Computed values

TM run on MgCo2Zn3SnSi (space group P3m1), 2/2 SL (remark: doubtful: it includes the strain energy of another functional's geometry) finished: formation energy = -0.11 eV per atom
r²SCAN+rVV10 run on CoNi3S4 (space group P-43m) finished: formation energy = -0.47 eV per atom